Calculated properties

At the MACE-MPA-0 (machine-learned potential) level, TaNbNi6 (space group Cmmm) shows an excess enthalpy over a mechanical mixture of I4/mmm TaNi₃ and I4/mmm NbNi₃ of -3.675 meV per atom.